Computed values

DFT (LDA) gives Sn4C3Ge (P3m1) a volume of 17.7 Å³ per atom.

SCAN predicts that Ge₂Al₂Te₅ (P-3m1, No. 164) has a calculated band gap of 0.00 eV.

RPBE predicts that 3C-silicon carbide (+2.4% [001] uniaxial strain) has a lowest optical phonon at the zone centre (negative if imaginary) of 754.8 cm⁻¹.

MACE-MPA-0 (machine-learned potential) predicts that CrZrN₂ (P4/mmm, No. 123) (remark: without LO-TO splitting) has a top optical phonon of 485 cm⁻¹.